Computed values

At the unimolecular rate theory on ωB97M(2)//PBE0-D3(BJ) level, gaseous CH2NCCH (10 Pa in 100 Pa N2) (remark: the same calculation in ωB97M-V missed its lab check on main-group rates; faster routes may be missing) shows a log10 of an upper bound on the total one-step unimolecular decomposition rate in s⁻¹ (100 °C) of -41.6, a log10 of an upper bound on the total one-step unimolecular decomposition rate in s⁻¹ (200 °C) of -29.3, a log10 of an upper bound on the total one-step unimolecular decomposition rate in s⁻¹ (300 °C) of -21.2 and a log10 of an upper bound on the total one-step unimolecular decomposition rate in s⁻¹ (400 °C) of -15.6.